the titanium cobalt palladium silicide Ti$_3$Co$_2$PdSi$_3$ in Cm was studied in PBEsol, where its formation energy equals -0.46 eV atom⁻¹. the yttrium lutetium tantalum oxide YLu$_2$TaO$_7$ in Cmcm (ε$_{biax}$ = +1.5% in the (001) plane) was studied in PBEsol, where its mean atomic volume equals 12.9 Å³/atom.